{"compound": "Ti2Ta2O9", "space_group": "I4_1/amd", "method": "HSE", "computed smallest direct gap [eV]": 3.76}
{"compound": "BaCa3Se4", "space_group": "R-3m", "method": "HSE", "computed smallest direct gap [eV]": 3.45}
{"compound": "AgHg2AlTe4", "space_group": "I-42m", "method": "HSE", "computed smallest direct gap [eV]": 0.92, "ρ [g/cm^3]": 6.58, "E_hull (compound itself excluded from the hull) [meV atom⁻¹]": 3}
{"compound": "Al2CS", "space_group": "P-3m1", "method": "HSE06+D3", "computed smallest direct gap [eV]": 4.05, "ρ [g/cm^3]": 2.74, "E_hull (compound itself excluded from the hull) [meV atom⁻¹]": -28}